DFT results

Q: What does vdW-DF-cx give for ScInTe3 (space group Cmc2_1, #36)?
A: The average volume per atom is 31.9 Å3/atom.

Q: What does r2SCAN give for Ag3AuCd (space group P2_1/m, #11)?
A: The average volume per atom is 17.8 Å3/atom.